First-principles data

zircon-type HfSiO4, defect pair of nitrogen incorporated on the oxygen sublattice and hydrogen at an interstitial site, charge +1, spin 1/2, about C1 symmetry, nucleus: Hf with 7 O at 2.04 to 2.30 Å, 1 N at 2.23 Å and 1 H at 2.55 Å, 2.23 Å from the atom with the most spin; r2SCAN on HSE06 geometries (remark: this charge is never the stable one; the isotropic part lacks core polarization); ¹⁷⁷Hf isotropic hyperfine parameter a_iso: -16.4 MHz; ¹⁷⁷Hf anisotropic hyperfine parameter b (A∥ = a + 2b): -0.31 MHz
monoclinic HfO2 (P2_1/c), defect pair of silicon incorporated on the hafnium sublattice and an oxygen monovacancy, charge +1, spin 1/2, on the O site with 3 Hf at a mean 2.08 Å, about C1 symmetry, nucleus: Hf with 6 O at 2.02 to 2.24 Å, with the most spin; r2SCAN on HSE06 geometries (remark: hardly checked against measurements for such a metal; this charge is never the stable one; the orbital term is left out, and may be large; the isotropic part lacks core polarization); ¹⁷⁷Hf isotropic hyperfine parameter a_iso: 254 MHz; ¹⁷⁷Hf anisotropic hyperfine parameter b (A∥ = a + 2b): 14.4 MHz